DFT results

Crystal, Case, Method, Remark, Result
amorphous InGaZnO4 generated with a cooling rate of 270 K/ps, "In atom (neighbours O at 2.06, 2.15, 2.19, 2.20, 2.21 and 2.37 Å; nearest metal Ga at 3.09 Å; 3.48 Å from the defect) at interstitial H (charge 0; as H on metal; nearest metals Zn at 1.7 Å, Ga at 2.4 Å, Zn at 2.5 Å, Ga at 2.8 Å and In at 3.0 Å)", LAK on r2SCAN geometries, a learned potential made the glass; the structure isn't a minimum in HSE06; the isotropic part lacks core polarization; this form is never the stable one in HSE06, isotropic ¹¹⁵In hyperfine coupling -50.6 MHz; principal ¹¹⁵In hyperfine value (smallest in size) -49.5 MHz; principal ¹¹⁵In hyperfine value (middle in size) -50.8 MHz; principal ¹¹⁵In hyperfine value (largest in size) -51.5 MHz
reaction Ti(N(CH3)2)2(Cp)* → Ti(N(CH3)2)(Cp)* + N(CH3)2* on N/Ti-terminated TiN(100), -, harmonic transition-state theory on optB88-vdW//rev-vdW-DF2, the same calculation in rev-vdW-DF2 missed its lab check on barriers, "log10 of the forward rate constant in s⁻¹ (200 °C) 0.6; log10 of the forward rate constant in s⁻¹ (300 °C) 2.9; log10 of the forward rate constant in s⁻¹ (400 °C) 4.6; log10 of the backward rate constant in s⁻¹ (300 °C, per site at unit coverages) 5.0"